CsKSb2STe2Se (P1)
functional: PET-MAD-S 1.6 (machine-learned potential)
bulk elastic modulus: 11 GPa

YScO4 (Cm), +2% biaxial strain in the (010) plane
functional: r2SCANh
theoretical band gap: 4.95 eV

YBiO$_{2}$I$_{2}$ (P4mm, no. 99), +3% biaxial strain in the (001) plane
functional: evGW@r2SCAN
theoretical direct band gap: 3.626 eV

intermetallic TaRu$_{2}$In (Fm$\bar{3}$m, no. 225)
functional: PBEsol
volume per atom: 15.6 Å³ per atom